Crystal	Symmetry	Case	Theory	Result	measured
CuSeO4	P21/m	-	r²SCAN+rVV10	formation energy per atom -0.73 eV atom⁻¹	CuSeO4 (phase not stated): formation enthalpy = -480.33 kJ/mol (single crystal, 298 K, solution calorimetry)
ScNbOS2	R-3m	-	r2SCAN	calculated band gap E<sub>g</sub> 0.00 eV	-
Zr5Sn2Te3S9	Pm	no spin	r²SCAN+rVV10	mean atomic volume 26.7 Å³/atom	-
NaMnO<sub>3</sub>	No. 1	-	r²SCAN+rVV10	formation energy per atom -1.74 eV atom⁻¹	-
Cs2NaAsO4	P21/m	-	PBE	net magnetization 0.00 μB per atom	-
perovskite ThTaN<sub>3</sub>	-	-	r²SCAN+rVV10	mean atomic volume 13.2 Å³/atom	-
Ag<sub>2</sub>BaSiS<sub>4</sub>	No. 121	-	r²SCAN+rVV10	formation energy per atom -1.07 eV atom⁻¹	-
GdMgAgZn	No. 216	-	PBE	maximum local magnetic moment 7.04 Bohr magnetons; net magnetization 0.00 T; magnitude of the spin polarisation P at the Fermi energy 0.0 %; energy of the lowest non-ferromagnetic order relative to the ferromagnetic state -12 meV per magnetic atom	-
PtF<sub>6</sub>	No. 148	-	r2SCAN	ρ 5.41 g/cm^3; energy relative to the most stable decomposition products -99 meV/atom; cohesion energy 2.80 eV atom⁻¹; D(E<sub>F</sub>) 0.81 per eV per atom	-
CrVO<sub>5</sub>	No. 62	-	r²SCAN+rVV10	B<sub>0</sub> 46 GPa	-
K<sub>2</sub>CoO<sub>3</sub>	No. 12	-	r²SCAN+rVV10	mean atomic volume 16.5 Å³/atom	-
LiSrCl<sub>3</sub>	No. 176	-	r²SCAN+rVV10	ρ 2.99 g/cm^3; cohesion energy 3.97 eV atom⁻¹	-